According to optB88-vdW//rev-vdW-DF2, SiF$_2$(CH$_3$)$_2$ on W(110) (remark: the same calculation in rev-vdW-DF2 missed its lab check on binding energies) has a harmonic free energy of adsorption at 10 Pa (200 °C) of 0.66 eV, a harmonic free energy of adsorption at 10 Pa (300 °C) of 0.90 eV and a harmonic free energy of adsorption at 10 Pa (400 °C) of 1.13 eV.